DFT results

rev-vdW-DF2 predicts that the dissociation of an adsorbed C6 chain into CCCC* and C2* on the Al/Co-terminated CoAl(110) surface (chain-C6: a chain of bare carbon atoms) (remark: the barrier may be too low, as DFT didn't follow the whole path) has a C···C distance in the TS, breaking bond of 1.92 Å, an imaginary frequency of the transition state (magnitude, rigid slab) of 239 cm-1, a net Bader charge of the adsorbate at the transition state of -3.31 e and a zero-point energy contribution to the forward activation barrier of -0.02 eV.